1. gamma-Ca$_{2}$SiO$_{4}$ [No. 62]: r²SCAN percent change of axes for 1 percent of volume (a) 0.47, percent change of axes for 1 percent of volume (b) 0.30, percent change of axes for 1 percent of volume (c) 0.23
2. NaInW$_{2}$O$_{8}$ [No. 13], at 600 kelvin: r²SCAN lattice thermal conductivity (a) 1.2 W/(m K), lattice thermal conductivity (b) 1.6 W/(m K), lattice thermal conductivity (c) 3.0 W/(m K)